When a free-standing (001) film of 8 cation layers cut from polar orthorhombic (Pca21) HfO2 (polar axis c, with 1 × (F⁻ added on the positive face and O replaced by F on the negative face) per 26 Å² cell) is calculated with r2SCAN+rVV10 (remark: not checked against measurements; the k-mesh can miss a band edge), the ionization energy (IE) of the surface toward which the polarization points is 6.61 eV, the ionisation energy I of the surface with negative bound charge is 7.38 eV, the χ (P⁺ surface) is 2.42 eV, the electron affinity of the negative polar surface is 3.18 eV and the calculated bandgap (counting any surface states) is 4.19 eV.
We ran one-shot HSE06 on r2SCAN+rVV10 orbitals and geometries on a slab model of the tetragonal ZrO2 (112) surface (P42/nmc, free-standing, 10 cation layers) (orientation given in the axes of a 3.6 × 3.6 × 5.2 Å cell, both faces clean) (remark: this method missed its lab check; the k-mesh can miss a band edge) and found that its ionization energy from the bulk VBM averaged over both surfaces is 7.76 eV.
When a free-standing (100) film of 4 cation layers cut from β (C2/m) Ga2O3 (indexed on a 12.2 × 3.0 × 5.8 Å cell, bare) is calculated with one-shot HSE06 on r2SCAN+rVV10 orbitals and geometries (remark: not checked against measurements; the k-mesh can miss a band edge), the ionization energy averaged over both surfaces is 8.17 eV, the electron affinity averaged over both surfaces is 4.16 eV and the calculated bandgap (counting any surface states) is 4.02 eV.
When a free-standing (01-12) film of 10 cation layers cut from α (corundum, R-3c) Al2O3 (indexed on a 4.8 × 4.8 × 13.0 Å cell, bare) is calculated with one-shot HSE06 on r2SCAN+rVV10 orbitals and geometries (remark: not checked against measurements; the k-mesh can miss a band edge), the ionization energy averaged over both surfaces is 7.47 eV, the electron affinity averaged over both surfaces is 1.61 eV and the calculated bandgap (counting any surface states) is 5.86 eV.
When a free-standing Hf0.5Zr0.5O2 slab (parent phase: polar orthorhombic Pca21, orientation: (100), cation layers: 6) (polarization along c, alternating Hf and Zr planes, 1 O replaced by NH per 26 Å² cell on each surface) is calculated with HSE06 on r2SCAN+rVV10 geometries (remark: not checked against measurements; sensitive to the arrangement of H; the k-mesh can miss a band edge), the ionization energy (IE) of the surface toward which the polarization points is 6.07 eV, the ionisation energy I of the surface with negative bound charge is 6.29 eV, the χ (P⁺ surface) is 2.14 eV, the electron affinity of the negative polar surface is 2.35 eV and the calculated bandgap (counting any surface states) is 3.94 eV.